LaIrAl3, slab cut parallel to the (100) plane, approximately 9 Å thick
functional: hybrid DFT (HSE06)
work function: 3.85 eV

MgZr2Ti(1 1 0) surface [P4/mmm], 8.5 Å thin film
functional: DFT (r2SCAN)
work function: 3.72 eV

SrPd2Al(10-10) surface [P6_3/mmc], 11.3 Å thin film
functional: DFT (r2SCAN)
work function: 3.31 eV

trinickel aluminide(1 0 0) surface [Pmmn], 8.1 Å thin film
functional: WC
work function: 4.88 eV

PdTaF6 [C2/m], 2D sheet, 2-layer stack
functional: r2SCAN+D3(BJ)
work function: 6.08 eV

Ag2Al(1 0 0) surface [C2/c], 10.6 Å thin film
functional: BEEF-vdW
work function: 4.38 eV

TaNb2C2 [R-3m], (11-20) surface, 7.8 Å film
functional: hybrid DFT (HSE06)
work function: 3.28 eV

RhPdZnGa [P4mm], (110) surface, 10.7 Å film
functional: DFT (r2SCAN)
work function: 4.87 eV